Simulation summary

We ran r2SCAN+rVV10 on a-(HfO2)0.57(BaO)0.43 (remark: a learned potential made the glass) and found that its high-frequency relative permittivity (ε_∞) is 3.70 and its static dielectric constant (electronic + ionic) is 16.7.
When amorphous Hf51Al36Zr13 oxide is calculated with r2SCAN+rVV10 (remark: a learned potential made the glass), the high-frequency relative permittivity (ε_∞) is 3.92 and the static dielectric constant (electronic + ionic) is 16.4.
When amorphous As33Sb26Se41 is calculated with r2SCAN+rVV10 (remark: a learned potential made the glass), the high-frequency relative permittivity (ε_∞) is 12.3 and the static dielectric constant (electronic + ionic) is 24.4.
When amorphous In49Ga19Sn18Zn14 oxide is calculated with r2SCAN+rVV10 (remark: a learned potential made the glass), the high-frequency relative permittivity (ε_∞) is 4.27 and the static dielectric constant (electronic + ionic) is 17.5.
We ran r2SCAN+rVV10 on a-Ge12Se88 (at.%) (remark: a learned potential made the glass) and found that its high-frequency relative permittivity (ε_∞) is 6.78 and its static dielectric constant (electronic + ionic) is 8.40.
When amorphous Sn63Ga32Zn5 oxide is calculated with r2SCAN+rVV10 (remark: a learned potential made the glass), the high-frequency relative permittivity (ε_∞) is 4.16 and the static dielectric constant (electronic + ionic) is 14.5.
We ran r2SCAN+rVV10 on amorphous In65Zn18Ga11Si6 oxide (remark: a learned potential made the glass) and found that its high-frequency relative permittivity (ε_∞) is 4.23 and its static dielectric constant (electronic + ionic) is 15.2.
When amorphous Ti86La14 oxide is calculated with r2SCAN+rVV10 (remark: a learned potential made the glass), the high-frequency relative permittivity (ε_∞) is 5.35 and the static dielectric constant (electronic + ionic) is 32.3.